{"formula": "amorphous In-Zn oxide (In:Zn = 1:1)", "case": "interstitial H (charge 0; as H on metal; nearest metals Zn at 1.7 Å, In at 2.2 Å, Zn at 2.3 Å, In at 2.6 Å and Zn at 2.9 Å)", "xc": "HSE06 hybrid DFT", "remark": "not checked against measurements; a learned potential made the glass; the structure isn't a minimum in HSE06", "−U/2 with U = E(q+1) + E(q−1) − 2E(q), positive if this form is never stable, counting only the hydride at -1 [eV]": 2.35}
{"formula": "a-InGaZnO (In:Ga:Zn = 5:1:6)", "case": "interstitial H (charge 0; as H on metal; nearest metals Zn at 1.7 Å, Zn at 1.8 Å, Ga at 2.9 Å, In at 3.0 Å and Zn at 3.1 Å)", "xc": "HSE06 hybrid DFT", "remark": "not checked against measurements; a learned potential made the glass; the structure isn't a minimum in HSE06", "−U/2 with U = E(q+1) + E(q−1) − 2E(q), positive if this form is never stable, counting only the hydride at -1 [eV]": 2.73}